Calculated properties

Calculations on HCOO adsorbed on the (211) surface of iridium precovered with 1.6 hfac per nm² (1.82 nm² cell, hfac: hexafluoroacetylacetonate) with rev-vdW-DF2 yield a net QTAIM charge on the adsorbate of -0.46 e, an adsorbate-induced work function change of -0.25 eV and a highest harmonic vibrational frequency of the adsorbate of 2999 cm⁻¹.